Simulation summary

cubic Au (space group Fm-3m), decohesion at a (111) layer of nickel atoms substituting for gold, 3.39 Ni per nm² or 1 per 4 primitive cells of the plane, neutral cell, cut between atomic planes 2.38 Å apart
functional: r²SCAN
remark: this method missed its lab check
relaxed ΔW_sep per Ni atom (bulk-to-surface E_seg, negative if embrittling): 0.41 eV
relative change in relaxed cleavage energy compared with the pristine crystal: 12.5 %